Simulation summary

Compound & Symmetry & System & Functional & Calculated band gap [eV] \\
\hline
orthorhombic CdCoF$_4$ & Cmmm, no. 65 & - & HSE & 3.63 \\
Cu2PdSn & P21/m & +1% biaxial strain in the (001) plane, other dimensions held & r²SCAN & 0.00 \\
CsSr2AsCl2 & P-6m2 & - & HSE06@PBE & 1.16 \\
MgGePSb & R3m & - & GGA-PBE & 0.00 \\